Calculated properties

crystal & system & theory & remark & result \\
\hline
baddeleyite-type hafnium(IV) oxide & O–Si defect pair (O$_\text{i}$–Si$_\text{Hf}$), charge -1, spin 1/2, about C1 symmetry, nucleus: O with 1 Si at 1.63 Å and 1 Hf at 2.23 Å, part of the defect, 1.98 Å from the atom with the most spin & r²SCAN on HSE06 geometries & this charge is never the stable one & oxygen-17 quadrupole coupling constant (QCC) -6.12 MHz; spin-up minus spin-down electron count in the atom's Voronoi cell 0.455 electrons \\
amorphous Al2O3 with 7.2 OH per nm² & HfCl4 adsorbed on a full inhibitor layer of butylphosphonic acid (bound by BuPO3H2 + OH* → PC4H10O3* + H2O; 5.4 per nm²), less one molecule per cell,, 1.11 nm² cell, gas at 10 Pa & transition-state theory on HSE06-D3(BJ)//r²SCAN+rVV10 & not checked against measurements; it binds more strongly between the inhibitors; one patch of a glass that a learned potential made; rates may be too high at low temperature; the reference layer relaxed to a lower form; the slab has a lower form; with estimated vibrations & log10 of the equilibrium site occupancy (fraction of sites) by the intact molecule at 250 °C, neglecting reactions -5.2 \\